tetragonal Cu$_3$Mo$_3$Pt$_2$ (space group P$\bar{4}$m2, no. 115), point defect Mo$_{Cu}^{×}$ (next to 4 Cu, 4 Mo and 4 Pt), 32-atom host supercell, chemical potentials taken from the elemental phases
functional: HSE06
remark: doubtful: it includes the strain energy of another functional's geometry
formation energy: -0.16 eV

triclinic C$_6$NNb$_2$Ti$_5$ (space group P1, no. 1)
functional: mBEEF
density of states within about 0.4 eV of the Fermi level: 0.271 states/eV per atom